Simulation summary

Q: What does r²SCAN give for YAu$_{2}$Sn (No. 225)?
A: The unscreened Drude plasma frequency ħω_p is 6.72 eV, the lowest plasmon energy is 12.57 eV, the −ε$_{1}$/ε$_{2}$ at 633 nm is 1.2, the percentage of solar radiation absorbed by an opaque slab is 29 %, the VLT (10 nm film) is 30 % and the average interband dielectric loss factor ε″ over the 800–2500 nm band is 35.

Task: estimate the r2SCAN shifted to the HSE06 gap result for Cs$_{3}$BaPb$_{2}$F$_{9}$ (No. 164).
Answer: ordinary refractive index at 589 nm 1.62 and real part of the refractive index for E ∥ c at 589 nm 1.63